At the r2SCAN meta-GGA level, Ti2Ni2Sn in P4_2/mnm, No. 136 shows a lattice parameter a of 6.766 Å and a length of lattice vector c of 6.413 Å.

At the rVV10 level, neutral S_Se (site 3 of 3) in Pt5S4Se3Te3 in P1, No. 1 (periodic cell with 30 atoms) shows an average DOS within approximately ±0.4 eV of the Fermi level of 0.289 states/eV per atom.